monoclinic HfNbMo2 (P2/m, No. 10) by PBEsol -> softest optical mode frequency at q = 0 (negative if unstable) 120.0 cm-1
Fe2CoNi2 (I4mm) by EAM (force field) -> softest optical mode frequency at q = 0 (negative if unstable) 126.6 cm-1
NaBiO2 (P4mm) by SevenNet-l3i5 (machine-learned potential) (remark: doubtful: it relaxed to a cell whose proportions differ from the given one's by over 8%) -> softest optical mode frequency at q = 0 (negative if unstable) 161.7 cm-1
HfSe2 (P21/c) by PBE -> softest optical mode frequency at q = 0 (negative if unstable) 47.64 cm-1